Computed values

- Ti8CuC4 (space group #12): r2SCAN unscreened plasma frequency 2.23 eV, r.m.s. Fermi speed 2.09 ×10⁵ m/s, resistivity–mean free path product (ρλ) 22.8 ×10⁻¹⁶ Ω m², lowest Drude plasma frequency 1.82 eV, Drude plasma energy (maximum over directions) 2.70 eV, electrical resistivity times electron mean free path (ρ·λ) for transport along the best axis 16.6 ×10⁻¹⁶ Ω m²
- Ca2Pd (space group #189): r2SCAN unscreened plasma frequency 2.73 eV, r.m.s. Fermi speed 3.85 ×10⁵ m/s, resistivity–mean free path product (ρλ) 27.4 ×10⁻¹⁶ Ω m², lowest Drude plasma frequency 2.68 eV, Drude plasma energy (maximum over directions) 2.76 eV, electrical resistivity times electron mean free path (ρ·λ) for transport along the best axis 26.5 ×10⁻¹⁶ Ω m²
- Ba2YPd3Sb4 (space group P-4m2): r2SCAN+rVV10 unscreened plasma frequency 2.64 eV, r.m.s. Fermi speed 4.40 ×10⁵ m/s, resistivity–mean free path product (ρλ) 38.5 ×10⁻¹⁶ Ω m², lowest Drude plasma frequency 1.16 eV, Drude plasma energy (maximum over directions) 3.12 eV, electrical resistivity times electron mean free path (ρ·λ) for transport along the best axis 28.8 ×10⁻¹⁶ Ω m²
- CeIrAl4Si2 (space group P4/mmm): r2SCAN unscreened plasma frequency 2.72 eV, r.m.s. Fermi speed 4.17 ×10⁵ m/s, resistivity–mean free path product (ρλ) 31.7 ×10⁻¹⁶ Ω m², lowest Drude plasma frequency 2.20 eV, Drude plasma energy (maximum over directions) 2.94 eV, electrical resistivity times electron mean free path (ρ·λ) for transport along the best axis 27.5 ×10⁻¹⁶ Ω m²
- Cs2PaO4 (space group #139): r2SCAN unscreened plasma frequency 1.10 eV, r.m.s. Fermi speed 2.08 ×10⁵ m/s, resistivity–mean free path product (ρλ) 91.0 ×10⁻¹⁶ Ω m², lowest Drude plasma frequency 0.06 eV, Drude plasma energy (maximum over directions) 1.35 eV, electrical resistivity times electron mean free path (ρ·λ) for transport along the best axis 60.7 ×10⁻¹⁶ Ω m²
- SrNiSi (space group P21/c): r2SCAN unscreened plasma frequency 2.40 eV, r.m.s. Fermi speed 3.61 ×10⁵ m/s, resistivity–mean free path product (ρλ) 32.6 ×10⁻¹⁶ Ω m², lowest Drude plasma frequency 1.75 eV, Drude plasma energy (maximum over directions) 2.97 eV, electrical resistivity times electron mean free path (ρ·λ) for transport along the best axis 22.7 ×10⁻¹⁶ Ω m²
- HfTiCu (space group #123): r2SCAN unscreened plasma frequency 3.10 eV, r.m.s. Fermi speed 3.44 ×10⁵ m/s, resistivity–mean free path product (ρλ) 19.1 ×10⁻¹⁶ Ω m², lowest Drude plasma frequency 2.39 eV, Drude plasma energy (maximum over directions) 3.40 eV, electrical resistivity times electron mean free path (ρ·λ) for transport along the best axis 15.6 ×10⁻¹⁶ Ω m²
- Ca6Cu2N (space group #14): r2SCAN unscreened plasma frequency 2.49 eV, r.m.s. Fermi speed 3.82 ×10⁵ m/s, resistivity–mean free path product (ρλ) 32.2 ×10⁻¹⁶ Ω m², lowest Drude plasma frequency 2.31 eV, Drude plasma energy (maximum over directions) 2.59 eV, electrical resistivity times electron mean free path (ρ·λ) for transport along the best axis 30.0 ×10⁻¹⁶ Ω m²
- Sc3CSb (space group #221): r2SCAN unscreened plasma frequency 4.12 eV, r.m.s. Fermi speed 4.53 ×10⁵ m/s, resistivity–mean free path product (ρλ) 13.5 ×10⁻¹⁶ Ω m²
- Ca2Zn6Al (space group #164): r2SCAN unscreened plasma frequency 5.28 eV, r.m.s. Fermi speed 7.38 ×10⁵ m/s, resistivity–mean free path product (ρλ) 14.2 ×10⁻¹⁶ Ω m², lowest Drude plasma frequency 5.14 eV, Drude plasma energy (maximum over directions) 5.55 eV, electrical resistivity times electron mean free path (ρ·λ) for transport along the best axis 12.8 ×10⁻¹⁶ Ω m²
- LaAg7Ga5 (space group #44): r2SCAN unscreened plasma frequency 3.99 eV, r.m.s. Fermi speed 6.02 ×10⁵ m/s, resistivity–mean free path product (ρλ) 20.7 ×10⁻¹⁶ Ω m², lowest Drude plasma frequency 3.73 eV, Drude plasma energy (maximum over directions) 4.39 eV, electrical resistivity times electron mean free path (ρ·λ) for transport along the best axis 18.3 ×10⁻¹⁶ Ω m²
- ordered WTe0.5Se1.5 (space group #6): r2SCAN+rVV10 unscreened plasma frequency 0.57 eV, r.m.s. Fermi speed 2.00 ×10⁵ m/s, resistivity–mean free path product (ρλ) 333 ×10⁻¹⁶ Ω m², lowest Drude plasma frequency 0.29 eV, Drude plasma energy (maximum over directions) 0.68 eV, electrical resistivity times electron mean free path (ρ·λ) for transport along the best axis 231 ×10⁻¹⁶ Ω m²
- La7BiSb2N2 (space group #139): r2SCAN+rVV10 unscreened plasma frequency 3.24 eV, r.m.s. Fermi speed 3.50 ×10⁵ m/s, resistivity–mean free path product (ρλ) 18.6 ×10⁻¹⁶ Ω m², lowest Drude plasma frequency 1.51 eV, Drude plasma energy (maximum over directions) 3.82 eV, electrical resistivity times electron mean free path (ρ·λ) for transport along the best axis 13.5 ×10⁻¹⁶ Ω m²
- Hf4AlGeC2 (space group #187): r2SCAN unscreened plasma frequency 4.25 eV, r.m.s. Fermi speed 5.78 ×10⁵ m/s, resistivity–mean free path product (ρλ) 16.5 ×10⁻¹⁶ Ω m², lowest Drude plasma frequency 3.25 eV, Drude plasma energy (maximum over directions) 4.66 eV, electrical resistivity times electron mean free path (ρ·λ) for transport along the best axis 14.4 ×10⁻¹⁶ Ω m²
- NbCoGe (space group #62): r2SCAN unscreened plasma frequency 1.53 eV, r.m.s. Fermi speed 2.05 ×10⁵ m/s, resistivity–mean free path product (ρλ) 45.2 ×10⁻¹⁶ Ω m², lowest Drude plasma frequency 1.31 eV, Drude plasma energy (maximum over directions) 1.78 eV, electrical resistivity times electron mean free path (ρ·λ) for transport along the best axis 35.5 ×10⁻¹⁶ Ω m²
- BaMg2ZnGe (space group #107): r2SCAN unscreened plasma frequency 3.77 eV, r.m.s. Fermi speed 6.12 ×10⁵ m/s, resistivity–mean free path product (ρλ) 21.8 ×10⁻¹⁶ Ω m², lowest Drude plasma frequency 3.39 eV, Drude plasma energy (maximum over directions) 3.95 eV, electrical resistivity times electron mean free path (ρ·λ) for transport along the best axis 19.8 ×10⁻¹⁶ Ω m²
- MgPd3In3 (space group #166): r2SCAN unscreened plasma frequency 7.08 eV, r.m.s. Fermi speed 9.79 ×10⁵ m/s, resistivity–mean free path product (ρλ) 9.95 ×10⁻¹⁶ Ω m², lowest Drude plasma frequency 6.99 eV, Drude plasma energy (maximum over directions) 7.25 eV, electrical resistivity times electron mean free path (ρ·λ) for transport along the best axis 9.39 ×10⁻¹⁶ Ω m²
- EuNpP2 (space group #166): r2SCAN unscreened plasma frequency 1.74 eV, r.m.s. Fermi speed 1.51 ×10⁵ m/s, resistivity–mean free path product (ρλ) 29.2 ×10⁻¹⁶ Ω m², lowest Drude plasma frequency 1.20 eV, Drude plasma energy (maximum over directions) 1.96 eV, electrical resistivity times electron mean free path (ρ·λ) for transport along the best axis 24.4 ×10⁻¹⁶ Ω m²
- NbCd3 (space group #221): r2SCAN unscreened plasma frequency 3.94 eV, r.m.s. Fermi speed 5.44 ×10⁵ m/s, resistivity–mean free path product (ρλ) 18.3 ×10⁻¹⁶ Ω m²
- Ba3Cu3Ga8 (space group Immm): r2SCAN unscreened plasma frequency 3.14 eV, r.m.s. Fermi speed 5.76 ×10⁵ m/s, resistivity–mean free path product (ρλ) 29.9 ×10⁻¹⁶ Ω m², lowest Drude plasma frequency 2.95 eV, Drude plasma energy (maximum over directions) 3.28 eV, electrical resistivity times electron mean free path (ρ·λ) for transport along the best axis 27.2 ×10⁻¹⁶ Ω m²
- CoPd5Se12 (space group #12): r2SCAN+rVV10 unscreened plasma frequency 2.06 eV, r.m.s. Fermi speed 4.53 ×10⁵ m/s, resistivity–mean free path product (ρλ) 54.8 ×10⁻¹⁶ Ω m², lowest Drude plasma frequency 1.83 eV, Drude plasma energy (maximum over directions) 2.16 eV, electrical resistivity times electron mean free path (ρ·λ) for transport along the best axis 50.0 ×10⁻¹⁶ Ω m²
- Ag3TeS (space group #2): r2SCAN unscreened plasma frequency 2.78 eV, r.m.s. Fermi speed 5.23 ×10⁵ m/s, resistivity–mean free path product (ρλ) 34.8 ×10⁻¹⁶ Ω m², lowest Drude plasma frequency 0.78 eV, Drude plasma energy (maximum over directions) 4.51 eV, electrical resistivity times electron mean free path (ρ·λ) for transport along the best axis 13.4 ×10⁻¹⁶ Ω m²
- Cu5Au6Zn (space group #71): r2SCAN unscreened plasma frequency 8.39 eV, r.m.s. Fermi speed 11.8 ×10⁵ m/s, resistivity–mean free path product (ρλ) 8.45 ×10⁻¹⁶ Ω m², lowest Drude plasma frequency 8.06 eV, Drude plasma energy (maximum over directions) 8.71 eV, electrical resistivity times electron mean free path (ρ·λ) for transport along the best axis 7.88 ×10⁻¹⁶ Ω m²
- CeGdPt6 (space group P4/mmm): r2SCAN unscreened plasma frequency 3.53 eV, r.m.s. Fermi speed 4.51 ×10⁵ m/s, resistivity–mean free path product (ρλ) 20.3 ×10⁻¹⁶ Ω m², lowest Drude plasma frequency 3.05 eV, Drude plasma energy (maximum over directions) 3.74 eV, electrical resistivity times electron mean free path (ρ·λ) for transport along the best axis 18.7 ×10⁻¹⁶ Ω m²
- Zr3NiPdAuAl3 (space group #174): r2SCAN unscreened plasma frequency 2.57 eV, r.m.s. Fermi speed 2.91 ×10⁵ m/s, resistivity–mean free path product (ρλ) 23.2 ×10⁻¹⁶ Ω m², lowest Drude plasma frequency 1.69 eV, Drude plasma energy (maximum over directions) 3.76 eV, electrical resistivity times electron mean free path (ρ·λ) for transport along the best axis 11.3 ×10⁻¹⁶ Ω m²
- Zr3Pd4Zn2 (space group #12): r2SCAN unscreened plasma frequency 2.92 eV, r.m.s. Fermi speed 3.00 ×10⁵ m/s, resistivity–mean free path product (ρλ) 18.6 ×10⁻¹⁶ Ω m², lowest Drude plasma frequency 2.80 eV, Drude plasma energy (maximum over directions) 3.01 eV, electrical resistivity times electron mean free path (ρ·λ) for transport along the best axis 17.1 ×10⁻¹⁶ Ω m²
- Y3Ni19B10 (space group #12): r2SCAN unscreened plasma frequency 2.04 eV, r.m.s. Fermi speed 1.78 ×10⁵ m/s, resistivity–mean free path product (ρλ) 22.6 ×10⁻¹⁶ Ω m², lowest Drude plasma frequency 1.85 eV, Drude plasma energy (maximum over directions) 2.18 eV, electrical resistivity times electron mean free path (ρ·λ) for transport along the best axis 20.3 ×10⁻¹⁶ Ω m²
- PdGe2 (space group #225): r2SCAN unscreened plasma frequency 6.90 eV, r.m.s. Fermi speed 9.92 ×10⁵ m/s, resistivity–mean free path product (ρλ) 10.5 ×10⁻¹⁶ Ω m²
- In12SnBi7 (space group #148): r2SCAN+rVV10 unscreened plasma frequency 3.47 eV, r.m.s. Fermi speed 5.60 ×10⁵ m/s, resistivity–mean free path product (ρλ) 24.5 ×10⁻¹⁶ Ω m², lowest Drude plasma frequency 3.44 eV, Drude plasma energy (maximum over directions) 3.54 eV, electrical resistivity times electron mean free path (ρ·λ) for transport along the best axis 23.9 ×10⁻¹⁶ Ω m²
- La2Pd4ZnP3 (space group P-4m2): r2SCAN unscreened plasma frequency 3.72 eV, r.m.s. Fermi speed 4.61 ×10⁵ m/s, resistivity–mean free path product (ρλ) 17.2 ×10⁻¹⁶ Ω m², lowest Drude plasma frequency 2.75 eV, Drude plasma energy (maximum over directions) 4.12 eV, electrical resistivity times electron mean free path (ρ·λ) for transport along the best axis 13.9 ×10⁻¹⁶ Ω m²
- TiNi3Pt4 (space group #139): r2SCAN unscreened plasma frequency 3.59 eV, r.m.s. Fermi speed 2.64 ×10⁵ m/s, resistivity–mean free path product (ρλ) 11.8 ×10⁻¹⁶ Ω m², lowest Drude plasma frequency 2.95 eV, Drude plasma energy (maximum over directions) 3.87 eV, electrical resistivity times electron mean free path (ρ·λ) for transport along the best axis 10.1 ×10⁻¹⁶ Ω m²
- NbMnIrGa (space group #216): r2SCAN unscreened plasma frequency 2.65 eV, r.m.s. Fermi speed 2.90 ×10⁵ m/s, resistivity–mean free path product (ρλ) 21.5 ×10⁻¹⁶ Ω m²